free-standing (111) slab of polar orthorhombic (Pca21) ZrO2 with 6 cation layers, polar axis c, with 1 × (OH⁻ added on the positive face and H⁺ added on the negative face), doped with 1 Al for Zr and 1 interstitial H per 46 Å² cell, dopants in the outermost cation layer at the polarization's positive face by r²SCAN+rVV10 (remark: not checked against measurements) → ΔE_sol(Al) (corundum + H2O in, monoclinic ZrO2 out) -0.258 eV per Al